Computed values

[HISS] N-vacancy–H complex near the interface of h-BN on a single MoS2 layer, 1.8 Å into the h-BN from interface 1 (remark: one site in one model; includes a wider rearrangement of the stack; not checked against measurements): passivation ΔE referenced to molecular H2, midgap Fermi level of single-layer MoS2, negative if exothermic = 0.19 eV
[rev-vdW-DF2] Ni(PF3)* → Ni* + PF3* on the Al-terminated (100) surface of NiAl (remark: this method puts whole depositions too far uphill): reaction energy with each species adsorbed separately = -0.52 eV
[PBEsol on HSE06 geometries] hexagonal La2O3 (space group P-3m1), Si on La's site next to Y on La's site, charge 0, spin 1/2, about Cs symmetry, nucleus: La with 7 O at 2.39 to 2.88 Å, 3.69 Å from the atom with the most spin, mean of 2 alike (remark: this charge is never the stable one): spin density integrated over the atom's Voronoi cell = 0.111 electrons
[RPBE//rev-vdW-DF2] HN(CH3)2 on (010)-oriented NiSi with a mixed Ni/Si terminating layer (crystal axes chosen so that b < a < c) (remark: the same calculation in rev-vdW-DF2 missed its lab check): surface binding energy of the adsorbate, E_b (negative if bound) = -0.55 eV, E_f [CH4(g)/NH3(g)/H2(g) reference] = 1.64 eV
[HSE06] quartz (silicon dioxide) (space group P3221), interstitial H atom next to substitutional S on the O site (H_i–S_O), net magnetization 1 μB (q = 0), 0 μB (q = -1), metastable geometry for q = -1 (remark: one charge is never the lowest (negative U); such energies were too low in their lab check): photon energy of vertical emission on electron capture at charge 0, if radiative = 0.29 eV, E_opt (vertical), electron photoionization to the conduction band from charge -1 = 5.37 eV, classical (Franck-Condon) emission energy for radiative hole capture at charge -1 = 2.45 eV, vertical valence-band-to-defect transition energy, initial charge 0 = 7.53 eV
[r2SCAN] amorphous 2:1:3 indium-gallium-zinc oxide, O atom (bonded to 3 In and 1 Zn; 3.76 Å from the defect) (the lower in coupling of 2 such) at interstitial H (charge -1; as a hydroxyl; nearest metals Zn at 2.3 Å, Zn at 2.4 Å, Ga at 2.7 Å, Zn at 2.9 Å and Ga at 3.0 Å) (remark: such values missed their lab check; a learned potential made the glass; it may ionize in a larger cell; metals trap two of the electrons, and in HSE06 such forms are almost never as stable as charge +1): C_Q (e²qQ/h) of ¹⁷O = 2.36 MHz, electric-field-gradient (EFG) asymmetry η = 0.78
[r2SCAN] cubic aluminium arsenide, substitutional vanadium on the Al site, N↑ − N↓ equivalent to 2 μB at q = 0 and 3 μB at q = -1: ΔQ in the one-dimensional configuration coordinate diagram (0/-1) = 2.18 amu^½ Å, ΔR_max between charge states 0 and -1 = 0.17 angstrom
[DD-PBE0 on HSE06 geometries] monoclinic hafnium dioxide (space group P21/c), substitutional F on the O site next to substitutional Ba on the Hf site (F_O–Ba_Hf), charge 0, spin 1/2, on the O site with 3 Hf at a mean 2.08 Å, about C1 symmetry, nucleus: O with 3 Hf at 2.05 to 2.11 Å, 2.66 Å from the atom with the most spin (remark: this charge is never the stable one): ¹⁷O isotropic hyperfine coupling constant = -5.94 MHz, anisotropic ¹⁷O hyperfine coupling constant b (A∥ = a + 2b) = -4.17 MHz, electric quadrupole interaction constant eQV_zz/h of O-17 = -0.69 MHz, spin density integrated over the atom's Voronoi cell = 0.023 electrons